Calculated properties

We ran LAK on r2SCAN geometries on an O atom (bonded to 3 In and 1 Zn at 2.02 to 2.23 Å) in non-crystalline In–Ga–Zn oxide with [In]:[Ga]:[Zn] = 2:1:3 (defect-free, quenched sample 7) (remark: such values missed their lab check; a learned potential made the glass) and found that its quadrupole coupling C_Q of ¹⁷O is 2.00 MHz. When a W atom (bonded to 4 N, and to 3 N of the surface) of intact adsorbed W(NtBu)2(NMe2)2 on bare (0001) face of beta-Si3N4 (coverage 0.67 per nm²) is calculated with r2SCAN ΔSCF on r2SCAN+rVV10 geometries (remark: its lab check passed, but had no case like this; the surface is metastable, as it has a lower form; partly dissociated, with a bond stretched by over 18%; its calibration, in a metal, may not carry over; less sure, as electrons probably drifted into a level that the hole pulls down; less sure for a transition metal in a compound), the core-level W 4f7/2 binding energy (from the vacuum level of the adsorbate-free surface, calibrated to one measured line) is 40.05 eV.